DFT results

Calculations on amorphous Ga₂O₃ with one O atom replaced by N (at the position of a host O atom formerly bound to Ga (1.86 Å), Ga (1.89 Å) and Ga (1.96 Å)) with HSE06 (remark: a learned potential made the glass; not checked against measurements, and a related check on crystals missed; a single hole may be bound too weakly; one site in one model) yield an effective correlation energy U of 0.37 eV. With HSE06, we obtain for N_O in amorphous In-Ga oxide (In:Ga = 2:1) (site mean) (remark: a learned potential made the glass; not checked against measurements, and a related check on crystals missed; a single hole may be bound too weakly) an effective correlation energy U of -0.06 eV. With HSE06, we obtain for near-interfacial Si-site C in the SiO₂/4H-SiC(11̄00) system (1.1 Å into the 4H-SiC from interface 1, at a site bonded to 3 C + 1 O) (remark: one site in one model; includes a wider rearrangement of the stack; its rebonding leaves an atom further out short of a bond; this method missed its lab check) an effective correlation energy U (charge +1) of -0.37 eV. With r2SCAN, we obtain for O_i defect in amorphous In-Zn oxide, cation ratio In:Zn = 2:1 (at a site where it rests at charge 0 as a peroxide ion, with O bonded to In at 2.21 Å, In at 2.27 Å, In at 2.27 Å, and O bonded to In at 2.09 Å, In at 2.36 Å, In at 2.64 Å) (remark: a learned potential made the glass; not checked against measurements, and a related check on crystals missed; a single hole may be bound too weakly; one site in one model) an effective correlation energy U of -0.21 eV. With HSE06, we obtain for V_N near the interface of coherently strained Al₀.₂₅Ga₀.₇₅N on GaN(0001) (1.6 Å into the Al0.25Ga0.75N from interface 2, the N face, (000-1), of GaN against Al0.25Ga0.75N, at a site bonded to 1 Al + 3 Ga) (remark: one site in one model; this method missed its lab check) an effective correlation energy U (charge +2) of -0.10 eV, an effective correlation energy U (charge +1) of 2.73 eV and an effective correlation energy U (charge 0) of 0.15 eV. With DD-PBE0, we obtain for a single N-for-O substitution in an amorphous oxide with cation composition In:Ga:Zn = 1:1:4 (O site originally coordinated by three Zn at 1.91, 1.95 and 1.96 Å and one In at 2.18 Å) (remark: a learned potential made the glass; not checked against measurements, and a related check on crystals missed; a single hole may be bound too weakly; one site in one model) an effective correlation energy U of 0.59 eV. With r2SCAN, we obtain for near-interface H interstitial in SiO₂/Si(001) (7.1 Å on the Si side of interface 1, coordinated by 2 Si at charge +1 and by 1 Si at charge -1) (remark: one site in one model; its depth differs with its charge; the same calculation in HSE06 missed its lab check) an effective correlation energy U (charge 0) of -0.09 eV. Calculations on amorphous InGaZnO₄ with one O atom replaced by N (O site, original bond lengths 1.82 Å (Ga), 2.10 Å (In), 2.11 Å (In)) with HSE06 (remark: a learned potential made the glass; not checked against measurements, and a related check on crystals missed; a single hole may be bound too weakly; one site in one model) yield an effective correlation energy U of 1.17 eV. With r2SCAN, we obtain for STHs (O-O peroxide defect, q = +2) in a-In-Ga-O (In/Ga = 3/1) (on atoms at most a few Å from an O site at the VB maximum, starting bond distances to Ga/In/In = 1.81/2.08/2.09 Å) (remark: a learned potential made the glass; not checked against measurements, and a related check on crystals missed; a single hole may be bound too weakly; one site in one model; the holes would rather be in the valence band) an effective correlation energy U of -0.14 eV. Calculations on a single N-for-O substitution in an amorphous oxide with cation composition In:Ga:Zn = 5:1:3 (at the oxygen site bound to zinc at 1.91 and 1.98 Å and to indium at 2.16 and 2.23 Å prior to defect formation) with HSE06 (remark: a learned potential made the glass; not checked against measurements, and a related check on crystals missed; a single hole may be bound too weakly; one site in one model) yield an effective correlation energy U of -0.65 eV. With TASK, we obtain for interstitial H near the a-HfO₂/a-InGaZnO₄ interface (0.3 Å deep in the amorphous HfO₂ measured from interface #1, number of bonds: 1 to O for charge +1 e, 1 to In and 1 to Zn for charge -1 e) (remark: one site in one model; its depth differs with its charge; the same calculation in HSE06 missed its lab check) an effective correlation energy U (charge 0) of -5.35 eV. With HSE06, we obtain for interstitial H near the a-HfO₂/a-InGa₃Zn₂O₈ interface (on the a-InGa₃Zn₂O₈ side, 0.9 Å from interface 1, bonds to O: 1 at charge +1, 1 at charge -1) (remark: one site in one model; includes a wider rearrangement of the stack; the H stays a proton, with its electrons on the stack's own atoms; this method missed its lab check) an effective correlation energy U (charge 0) of -2.33 eV. Calculations on interstitial H near the interface of HfO₂/SiO₂ on Si(001) (0.2 Å on the Si side of interface 1, the top Si(001) face under SiO₂, coordinated by 2 Si at charge +1 and by 1 Si at charge -1) with HSE06 (remark: one site in one model; this method missed its lab check) yield an effective correlation energy U (charge 0) of 0.22 eV. With HISS, we obtain for P_In near the HfO₂/In-terminated InP(001) interface (3.6 Å into the InP from interface 1, the upper cation-terminated (001) face of InP against HfO2, at a site bonded to 4 P) (remark: one site in one model; includes a wider rearrangement of the stack; its depth differs with its charge; the same calculation in HSE06 missed its lab check) an effective correlation energy U (charge +1) of -0.34 eV. Calculations on O interstitial in amorphous In-Ga-Zn-O (In:Ga:Zn = 1:4:1) (at a site where it rests at charge 0 as a peroxide ion, with O bonded to Ga at 1.91 Å, Zn at 1.94 Å, and O bonded to Ga at 1.86 Å, In at 2.26 Å) with HSE06 (relaxed in HSE06) (remark: a learned potential made the glass; not checked against measurements, and a related check on crystals missed; one site in one model; includes a lasting rearrangement of the glass) yield an effective correlation energy U of -1.02 eV. With HSE06, we obtain for an interstitial O₂ in amorphous InGaZnO_x (In:Ga:Zn = 3:1:2) (at a site beside a void where it rests at charge 0 as a triplet O2 molecule, with O bonded to In at 2.64 Å, and O bonded to In at 2.53 Å, In at 2.59 Å) (remark: a learned potential made the glass; not checked against measurements, and a related check on crystals missed; one site in one model) an effective correlation energy U of 0.14 eV.